Computed values

Formula & Space group & Theory & Remark & Electron effective mass m* [m₀] \\
\hline
ordered Ba$_{0.5}$Sr$_{0.5}$SeO$_4$ & P-3m1 & r2SCAN & - & 0.53 \\
ordered Cd$_{0.25}$Mg$_{0.75}$Se$_{0.5}$S$_{0.25}$Te$_{0.25}$ & Cm & PBEsol & - & 0.18 \\
radium tin oxide RaSnO$_3$ & Pm-3m & OFR2 & - & 0.12 \\
ordered AlAs$_{0.8}$Sb$_{0.2}$ & I-4m2 & HSE06 & doubtful & 0.34 \\